First-principles data

r2SCAN on HSE06 geometries gives Ca on Hf's site next to interstitial Cu in monoclinic HfO2 [P21/c] (charge 0, spin 1/2, about C1 symmetry) a net spin magnetization summed over all Ca sites of 0.00 electrons, a net spin magnetization summed over all Cu sites of 0.58 electrons, a net spin magnetization summed over all Hf sites of 0.00 electrons and a net spin magnetization summed over all O sites of 0.42 electrons.